[AK13] monoclinic Pb₃SnS₂Se₂ [#8] (remark: doubtful): direction-averaged hole mass m_h (harmonic mean) = 0.218 m0
[optB88-vdW] W2Cr3Fe [Amm2]: net magnetization = 0.35 μB per atom
[PBEsol] CsCl-type CoSi [Pm-3m], +1% uniaxial strain along [001]: volumetric mass density = 6.936 g/cm3, average nearest-neighbor distance = 2.383 Å, shortest Si nearest-neighbour distance = 2.383 Å, longest Si–neighbour distance in the first coordination sphere = 2.383 Å, average transverse strain = -0.601 %; vs lab value: unstrained CoSi (cubic, P213): density = 6.6 g/cm³
[PBEsol] rhombohedral ZrHfCSe [#160]: mean atomic volume = 15.7 Å^3/atom
[PBEsol] hexagonal scandium aluminum nitride ScAl₂N₃ [#187], under uniaxial strain of -1.5% in the [1-100] direction: lowest zone-centre optic mode frequency (negative when imaginary) = 154.8 cm-1
[PBEsol] InLaYAl [F-43m]: mean atomic volume = 26.1 Å^3/atom
[HSE06] K2ScInI4Br2 [P-1], on the lattice of Rb2ScInI4Br2: calculated band-gap energy = 3.01 eV
[DD-RSH-CAM] rhombohedral Ge₂BiNbO₆ [#146]: calculated band-gap energy = 3.08 eV
[TM] rhombohedral CuGeAsTe [#160]: mean atomic volume = 24.0 Å^3/atom
[AM05] cubic gold zinc germanide AuZnGe [#216]: elastic stiffness constant C44 = 23.46 GPa, polycrystalline Poisson's ratio ν (Hill average) = 0.426, speed of sound (longitudinal, polycrystalline) = 3.444 km s⁻¹, speed of sound (shear waves, polycrystal) = 1.238 km s⁻¹, elastic Debye temperature θ_D = 158.4 K
[PET-OMat-S (machine-learned potential)] orthorhombic tungsten niobium carbide WNbC₂ [#38]: mean atomic volume = 11.1 Å^3/atom
[PBEsol] cubic intermetallic BaZn [#221]: D(E) averaged from about 0.2 eV below to about 0.2 eV above E_F = 0.746 states/eV per atom, mean Fermi speed = 6.285 10⁵ m/s